{"formula": "MnPdSeS3", "sg": "Cm", "xc": "LDA", "largest atomic spin magnetic moment [μB]": 2.632}